With LDA, we obtain for MnCo2Al (space group Fm-3m) (+1.6% biaxial strain in the (110) plane) a computed E_g of 0.00 eV. Calculations on Zn4Cd2MgTe7 (space group R3m) with LDA yield a computed E_g of 0.76 eV. With HSE06+D3(BJ), we obtain for 1T-ZrTe2 (space group P-3m1) (uniaxial strain ∥ [1-100]: +1.6%, transverse dimensions constant) a computed E_g of 0.00 eV. Calculations on rocksalt MgS (space group Fm-3m) with GW (G₀W₀@PBE) yield a computed E_g of 4.22 eV. With DD-r2SCANH, we obtain for Hf2SiGeO8 (space group Pmma) a computed E_g of 4.46 eV. With r2SCAN+rVV10, we obtain for GaAu2PtSc4 (space group R-3m) (constrained to the Sc4PtCu2Ga lattice) a computed E_g of 0.00 eV. With PBEsol, we obtain for γ-Ge3N4 (space group Fd-3m) (-2.4% biaxial strain in the (110) plane) a computed E_g of 1.80 eV. Calculations on Al4In2N3Sb3 (space group Cm) (constrained to the In2Al4N3As3 lattice) with LDA yield a computed E_g of 0.00 eV. With r2SCAN, we obtain for In2NiIrMg4 (space group P-6m2) a computed E_g of 0.00 eV. With PBEsol+DMFT, we obtain for NiCo2CuSn4 (space group C2/m) a computed E_g of 0.00 eV. Calculations on Al3InS4 (space group P63mc) with r2SCAN+D3(BJ) yield a computed E_g of 1.64 eV. Calculations on Na3NiO2 (space group P42/mnm) with N12-SX yield a computed E_g of 3.34 eV.